Ni4Cu3 (I4/mmm) was studied in WC, where its magnetic moment equals 0.2 μB per atom.
MnFePdNi5 (Amm2) was studied in PBEsol, where its magnetic moment equals 1.2 μB per atom.
Fe13Ga3 (Amm2, no. 38) (2.5 GPa) was studied in TASK, where its magnetic moment equals 2.2 μB per atom.
Within r²SCAN, Co5Al3 (P3m1) is found to have a magnetic moment of 1.0 μB per atom.
CaCu3O4 (Cmmm, no. 65) (-1% uniaxial strain parallel to [010]) was studied in r²SCAN, where its magnetic moment equals 0.1 μB per atom.
Within HSE06, USbBi (P4/nmm, no. 129) ((001) biaxial strain, ε∥ = +3.6%, ε⊥ = 0) is found to have a magnetic moment of 0.0 μB per atom.
Ni5Cu2Au2 (Immm, no. 71) (+1% (001) biaxial strain) was studied in PBEsol, where its magnetic moment equals 0.2 μB per atom.
Cs2TlCrF6 (Fm-3m, no. 225) was studied in HSE06, where its magnetic moment equals 0.3 μB per atom.